## w-boron nitride, substitutional P on the N site, site fraction 1/24
revPBE results
calculated largest energy gap near the Fermi level: 4.687 eV
calculated E_LUMO − E_HOMO: 4.687 eV
lab value: undoped BN (hexagonal, P63/mmc): band gap 6.4 eV (approximate)

## Ge7Si5 in P3m1, no. 156
rSCAN results
calculated largest energy gap near the Fermi level: 0.479 eV
calculated E_LUMO − E_HOMO: 0.479 eV